Simulation summary

DFT-r2SCAN predicts that tetragonal Cu2BeSnS4 in I-42m has a hole Fröhlich coupling constant of 0.36 and an electron Fröhlich coupling constant of 0.19.
DFT-r2SCAN gives tetragonal Zr3GeO8 in I-42m a hole Fröhlich coupling constant of 3.5 and an electron Fröhlich coupling constant of 2.8.
DFT-r2SCAN predicts that tetragonal PtS in P42/m has a hole Fröhlich coupling constant of 0.088 and an electron Fröhlich coupling constant of 0.076.
DFT-r2SCAN predicts that orthorhombic ZnSnAsP in I212121 has a hole Fröhlich coupling constant of 0.17 and an electron Fröhlich coupling constant of 0.064.